First-principles data

SrLa$_2$RuO$_6$ in R-3, rhombohedral, N substitutional on O ($\mathrm{N_{O}}$), substituted fraction x = 1/24 by GW (G0W0@r2SCAN) -> theoretical maximum bandgap in the neighbourhood of the Fermi energy 1.262 eV, theoretical electronic gap between occupied and empty levels 1.262 eV
CsRbCd$_2$P$_2$ in P-3m1, trigonal by DFT-HSE06 -> theoretical maximum bandgap in the neighbourhood of the Fermi energy 0.953 eV, theoretical electronic gap between occupied and empty levels 0.953 eV
Sn$_3$PtS$_5$Se$_3$ in Pm, monoclinic, P substitutional on S ($\mathrm{P_{S}}$) (site 1 of 5), substituted fraction x = 1/10 by HSE06+D3(BJ) (remark: doubtful: the moment doesn't fit the electron count, so bands are partly filled on this k-mesh) -> theoretical maximum bandgap in the neighbourhood of the Fermi energy 0.471 eV, theoretical electronic gap between occupied and empty levels 0.000 eV, total spin moment per cell 0.750 μ_B, max. atomic spin moment m$_s$ 0.311 μ_B
K$_2$AuAsS$_4$ in P2$_1$/m, monoclinic by DFT-r2SCAN -> theoretical maximum bandgap in the neighbourhood of the Fermi energy 1.202 eV, theoretical electronic gap between occupied and empty levels 1.202 eV
MnSb$_2$S$_4$ in P-1, triclinic, Br substitutional on S ($\mathrm{Br_{S}}$) (site 2 of 4), substituted fraction x = 1/16 by DFT-HSE06 (remark: not the ground state; doubtful: the moment doesn't fit the electron count, so bands are partly filled on this k-mesh) -> theoretical maximum bandgap in the neighbourhood of the Fermi energy 1.384 eV, theoretical electronic gap between occupied and empty levels 0.000 eV, total spin moment per cell 20 μ_B, max. atomic spin moment m$_s$ 4.494 μ_B [expt.: undoped MnSb2S4 (phase not stated): band gap = 1.0 eV (600 to 750 K, thermal gap, electrical conductivity)]
KSb$_2$Se$_4$ in P-1, triclinic, Br substitutional on Se ($\mathrm{Br_{Se}}$) (site 1 of 4), substituted fraction x = 1/16 by DFT-HSE06 -> theoretical maximum bandgap in the neighbourhood of the Fermi energy 0.730 eV, theoretical electronic gap between occupied and empty levels 0.000 eV
InAl$_3$N$_4$ in Cmmm, orthorhombic by evGW0@r2SCAN -> theoretical maximum bandgap in the neighbourhood of the Fermi energy 4.531 eV, theoretical electronic gap between occupied and empty levels 4.531 eV
AlB$_5$P$_5$As in Pm, monoclinic, neutral B-site vacancy ($\mathrm{V_{B}}$) (site 5 of 5), 24 atoms per supercell by HLE17 -> theoretical maximum bandgap in the neighbourhood of the Fermi energy 0.688 eV, theoretical electronic gap between occupied and empty levels 0.000 eV
CaSc$_2$SiN$_4$ in Cmcm, orthorhombic, O substitutional on N ($\mathrm{O_{N}}$) (next to 1 Si), substituted fraction x = 1/16 by DFT-HSE06 -> theoretical maximum bandgap in the neighbourhood of the Fermi energy 2.102 eV, theoretical electronic gap between occupied and empty levels 0.000 eV
K3TeH in Pm-3m, neutral H interstitial, 40-atom cell by DFT (LDA) -> theoretical maximum bandgap in the neighbourhood of the Fermi energy 1.364 eV, theoretical electronic gap between occupied and empty levels 0.000 eV
diarsenic triselenide in C2/m, monoclinic, W substitutional on As ($\mathrm{W_{As}}$) (3-fold site), substituted fraction x = 1/12 by DFT-HSE06 -> theoretical maximum bandgap in the neighbourhood of the Fermi energy 0.508 eV, theoretical electronic gap between occupied and empty levels 0.508 eV, total spin moment per cell 3 μ_B, max. atomic spin moment m$_s$ 1.793 μ_B [expt.: undoped As2Se3 (amorphous): optical gap = 1.8 eV (bulk glass)]
GeSb$_4$S$_7$ in P2$_1$/m, monoclinic by DD-RSH-CAM -> theoretical maximum bandgap in the neighbourhood of the Fermi energy 1.604 eV, theoretical electronic gap between occupied and empty levels 1.604 eV
InGaAl4As6 in Pm, neutral Ga-on-Al antisite (site 2 of 4), 24-atom cell by DFT-HSE06 -> theoretical maximum bandgap in the neighbourhood of the Fermi energy 1.758 eV, theoretical electronic gap between occupied and empty levels 1.758 eV
kyanite (Al$_2$SiO$_5$), Fe substitutional on Si ($\mathrm{Fe_{Si}}$) (site 2 of 2), substituted fraction x = 1/4 by DFT-r2SCAN -> theoretical maximum bandgap in the neighbourhood of the Fermi energy 3.053 eV, theoretical electronic gap between occupied and empty levels 0.670 eV [expt.: undoped Al2SiO5 (kyanite, P-1): band gap = 9.4 eV (300 K, normal-incidence specular reflectance)]
bismuth tungsten oxide in P4$_2$/mnm, tetragonal, N substitutional on O ($\mathrm{N_{O}}$) (2-fold site), substituted fraction x = 1/24 by DFT-r2SCAN (remark: doubtful: the cell may not be fully relaxed) -> theoretical maximum bandgap in the neighbourhood of the Fermi energy 1.874 eV
NaH2I in P21/m by HSE06+D3(BJ) -> theoretical maximum bandgap in the neighbourhood of the Fermi energy 5.648 eV, theoretical electronic gap between occupied and empty levels 5.648 eV